{"compound": "bare TiN(100) versus amorphous SiO2 with 4.1 OH per nm²", "system": "initial uptake of WF6 after the inhibitor bis(dimethylamino)dimethylsilane (100 Pa; a full layer wherever it stays), precursor at 10 Pa", "method": "transition-state theory on r2SCAN+rVV10 (no better than guessing on published processes)", "remark": "this method missed its lab check on sticking probabilities; first steps on ideal surfaces, not a film's selectivity; one patch of a glass that a learned potential made; the slab has a lower form; this approach missed its lab check on selectivity", "log₁₀ of the uptake-rate ratio of TiN(100) to SiO2 at 250 °C": 11.4}